DFT results

Task: estimate the ωB97M-V//ωB97X-D3(BJ) result for gaseous PCl2(OSiMe3) (name: dichloro(trimethylsiloxy)phosphine).
Answer: P 3p weight in the excess-electron MO of the relaxed anion 71 %, Cl 3p weight in the excess-electron MO of the relaxed anion 17 %, O 2p weight in the excess-electron MO of the relaxed anion 8 % and RMS radius of the excess-electron orbital in the relaxed anion 1.8 Å

Q: What does ωB97M-V//ωB97X-D3(BJ) give for gaseous P(SH)2 (name: bis(sulfanyl)phosphorus)?
A: The P 3p weight in the excess-electron MO of the relaxed anion is 87 %, the H 1s weight in the excess-electron MO of the relaxed anion is 6 % and the RMS radius of the excess-electron orbital in the relaxed anion is 1.8 Å.

Q: What does ωB97M-V//ωB97X-D3(BJ) give for gaseous PS (name: phosphorus monosulfide)?
A: The P 3p weight in the excess-electron MO of the relaxed anion is 63 %, the S 3p weight in the excess-electron MO of the relaxed anion is 35 % and the RMS radius of the excess-electron orbital in the relaxed anion is 1.9 Å.

Task: estimate the ωB97M-V//ωB97X-D3(BJ) result for gaseous P(OEt) (name: ethoxophosphorus).
Answer: P 3p weight in the excess-electron MO of the relaxed anion 92 % and RMS radius of the excess-electron orbital in the relaxed anion 1.8 Å

Q: What does ωB97M-V//ωB97X-D3(BJ) give for gaseous CuCp(PF3) (name: (cyclopentadienyl)(trifluorophosphine)copper)?
A: The P 3p weight in the excess-electron MO of the relaxed anion is 60 %, the F 2p weight in the excess-electron MO of the relaxed anion is 21 %, the P 3s weight in the excess-electron MO of the relaxed anion is 4 %, the Cu 3d weight in the excess-electron MO of the relaxed anion is 4 %, the portion of the geometry-optimised anion's extra-electron orbital falling outside the shells occupied in the free atoms is 4 % and the RMS radius of the excess-electron orbital in the relaxed anion is 1.8 Å.

Q: What does ωB97M-V//ωB97X-D3(BJ) give for gaseous P(tBu) (name: (tert-butyl)phosphorus)?
A: The P 3p weight in the excess-electron MO of the relaxed anion is 93 % and the RMS radius of the excess-electron orbital in the relaxed anion is 1.8 Å.